First-principles data

optB88-vdW//rev-vdW-DF2 gives Cu(CH3C(CH2)CH3) adsorbed on Al-terminated θ-CuAl2(001) (remark: the same calculation in rev-vdW-DF2 missed its lab check) a reaction energy of formation from solid copper, gaseous CH4 and gaseous H2 of 2.65 eV.
HISS gives interstitial O in amorphous In-Ga-Zn oxide (In:Ga:Zn = 4:1:1) (mean over sites, Fermi level at the conduction band minimum, against ½O2) (remark: a learned potential made the glass; not checked against measurements, and a related check on crystals missed) an energy required to form the defect in charge state 0 of 0.66 eV and an energy required to form the defect in charge state -2 of -1.65 eV.
DD-PBE0 predicts that a-InGaZnO4 containing one V_O (cooling rate = 3 K/ps) (averaged across sites, E_F at the CBM, relative to half the O2 energy) (remark: a learned potential made the glass; not checked against measurements; some of its traps are shallow in r2SCAN, and may ionise in a larger cell) has an energy required to form the defect in charge state 0 of 3.56 eV.
rev-vdW-DF2 gives Mo((CH3)3CN)(N(CH3)2)2 adsorbed on Mo(110) precovered with 9.1 O per nm² (lateral cell area: 1.75 nm²) (remark: this method missed its lab check on clean surfaces) a ΔE_f [Mo(s), CH4(g), NH3(g), H2(g) reference] of 4.18 eV and an E_ads − E_ads(clean surface), positive if weaker of 0.71 eV.